DFT results

titanium at a Σ5 coincidence-site-lattice symmetric tilt boundary in fcc Cu, (210) plane and [001] tilt axis, substituting for Cu, 3.5 solute atoms per nm²; PBEsol + Landauer transport (remark: the same calculation in r2SCAN missed its lab check on pure metals' clean boundaries; the solute changed the boundary's structure; may not be converged); solute contribution to the specific grain boundary resistance 0.345 fΩ m²; AR 0.484 fΩ m²; R̄ 36.0 %; Landauer–Büttiker conductance per unit area 0.7429 ×10¹⁵ S/m²
Ag-doped (10-11)[1-210] symmetric tilt grain boundary in hcp Ru, substituting for Ru, 2.53 solute atoms per nm²; LAK + Landauer transport (remark: the same calculation in r2SCAN missed its lab check on pure metals' clean boundaries; may not be converged); solute contribution to the specific grain boundary resistance 0.186 fΩ m²; AR 0.474 fΩ m²; R̄ 43.5 %; Landauer–Büttiker conductance per unit area 0.9190 ×10¹⁵ S/m²
carbon as an impurity at the Σ = 11 (332) symmetrical tilt boundary about [1-10] in b.c.c. molybdenum, interstitial, 4.3 solute atoms per nm²; PBEsol + Landauer transport (remark: the same calculation in r2SCAN missed its lab check on pure metals' clean boundaries; may not be converged); solute contribution to the specific grain boundary resistance 0.11 fΩ m²; AR 0.996 fΩ m²; R̄ 55.4 %; Landauer–Büttiker conductance per unit area 0.5561 ×10¹⁵ S/m²
Si at the Σ3 (112)[1-10] symmetric tilt grain boundary in fcc Rh, substituting for Rh, 2.83 solute atoms per nm²; PBEsol + Landauer transport (remark: the same calculation in r2SCAN missed its lab check on pure metals' clean boundaries; may not be converged); solute contribution to the specific grain boundary resistance 0.101 fΩ m²; AR 0.486 fΩ m²; R̄ 52.8 %; Landauer–Büttiker conductance per unit area 1.086 ×10¹⁵ S/m²
Si substituting for Ni at the Σ9 (221)[1-10] symmetric tilt grain boundary in CsCl-type NiAl, 4.06 solute atoms per nm²; PBEsol + Landauer transport (remark: the same calculation in r2SCAN missed its lab check on pure metals' clean boundaries; a lower structure may exist; may not be converged); solute contribution to the specific grain boundary resistance 0.010 fΩ m²; AR 1.08 fΩ m²; R̄ 53.3 %; Landauer–Büttiker conductance per unit area 0.4962 ×10¹⁵ S/m²